1. Ni₂Co₃O₈ in #44, neutral vacant O site, O-rich: DFT (r2SCAN) formation enthalpy 1.98 eV
2. calcite-type scandium orthoborate, neutral vacant O site, O-rich: hybrid DFT (HSE06) formation enthalpy 6.76 eV
3. AgCuS (copper silver sulfide) in #63, neutral vacant Cu site, Cu-rich: DFT (r2SCAN) formation enthalpy -0.12 eV
4. Mg3BiSb in P3m1, neutral Mg vacancy, Mg-rich: r²SCAN+rVV10 formation enthalpy 1.20 eV
5. Ba3Pt4As4 in Immm, neutral Ba vacancy, Ba-rich: DFT (r2SCAN) formation enthalpy 4.33 eV
6. double perovskite Ba₂CoWO₆, neutral vacant O site, O-rich: r²SCAN+U formation enthalpy 5.91 eV
7. chalcopyrite AgGaSe2 in I-42d, neutral Ga vacancy, Ga-rich: r²SCAN+rVV10 formation enthalpy 3.70 eV
8. MnO2 in Fd-3m, neutral O vacancy, O-rich: DFT (r2SCAN) formation enthalpy 3.18 eV
9. BaAg₂Hg₂O₄ in #125, neutral vacant O site, O-rich: DFT (r2SCAN) formation enthalpy 1.59 eV
10. Fe₃CrV₄O₁₆ in #10, neutral vacant vanadium site, V-rich: r²SCAN+U formation enthalpy 10.36 eV
11. MgCdTi2O6 in R3, neutral O vacancy, O-rich: DFT (r2SCAN) formation enthalpy 4.93 eV
12. Al2Si2O7 in C2/c, neutral O vacancy, O-rich: DFT (r2SCAN) formation enthalpy 5.97 eV
13. LiMoN₂ in #194, neutral vacant N site, N-rich: DFT (r2SCAN) formation enthalpy -1.26 eV
14. Cs₂NpO₄ (dicesium neptunate) in #139, neutral vacant O site, O-rich: r²SCAN+U formation enthalpy 3.41 eV
15. Ti7TaN8 in Fm-3m, neutral N vacancy, N-rich: DFT (r2SCAN) formation enthalpy 2.83 eV
16. Ag₂MgSiO₄ in #7, neutral vacant O site, O-rich: hybrid DFT (HSE06) formation enthalpy 4.23 eV
17. magnesiochromite (magnesium chromite), neutral vacant O site, O-rich: r²SCAN+U formation enthalpy 5.89 eV
18. AgSb4Se7 in P-3m1, neutral Ag vacancy, Ag-rich: r²SCAN+rVV10 formation enthalpy 0.49 eV
19. Ag₃BO₃ (silver(I) orthoborate) in #167, neutral vacant O site, O-rich: DFT (r2SCAN) formation enthalpy 3.55 eV
20. GaSiS in #166, neutral vacant S site, S-rich: hybrid DFT (HSE06) formation enthalpy 3.56 eV
21. Ti₂VO₄ in #74, neutral vacant vanadium site, V-rich: r²SCAN+U formation enthalpy -0.01 eV
22. YBi₁₂O₂₀ in #197, neutral vacant O site, O-rich: DFT (r2SCAN) formation enthalpy -0.45 eV
23. ordered ZnTe₀.₅Se₀.₅ in #160, neutral vacant Zn site, Zn-rich: r²SCAN+rVV10 formation enthalpy 2.32 eV
24. AgHg₂AlS₄ in #121, neutral vacant S site, S-rich: DFT (r2SCAN) formation enthalpy 1.90 eV
25. wurtz-stannite copper cadmium tin selenide, neutral vacant Se site, Se-rich: DFT (r2SCAN) formation enthalpy 1.86 eV
26. PbZr₄S₈ in #166, neutral vacant S site, S-rich: DFT (r2SCAN) formation enthalpy 3.48 eV
27. Li₇Ti₁₁O₂₄ in #12, neutral vacant O site, O-rich: DFT (r2SCAN) formation enthalpy 5.92 eV
28. BaAu₂Ge₂ in #139, neutral vacant Au site, Au-rich: DFT (r2SCAN) formation enthalpy 0.61 eV
29. CuAlGeS₄ in #82, neutral vacant S site, S-rich: r²SCAN+rVV10 formation enthalpy 2.51 eV
30. Cu₂GaAlTe₄ in #82, neutral vacant Al site, Al-rich: r²SCAN+rVV10 formation enthalpy 2.21 eV
31. CaPdAl in #57, neutral vacant Ca site, Ca-rich: DFT (r2SCAN) formation enthalpy 2.21 eV
32. Cs2GeCl6 in Fm-3m, neutral Ge vacancy, Ge-rich: DFT (r2SCAN) formation enthalpy 5.80 eV